{"compound": "2H-MoS₂", "space_group": "P6₃/mmc", "system": "P(S)-Hᵢ pair", "method": "HSE", "remark": "shallow levels aren't counted", "charge state with the lowest formation energy at every E_F in the gap [e]": 0}